| crystal | system | theory | net unpaired spin inside the atomic Voronoi polyhedron [electrons] |
|---|---|---|---|
| diamond cubic Si | N-vacancy complex (N_Si–V_Si), charge 0, spin 1/2, about Cs symmetry, nucleus: Si with 4 Si at 2.35 to 2.37 Å, 3.82 Å from the atom with the most spin, mean of 2 alike | PBEsol on HSE06 geometries | 0.035 |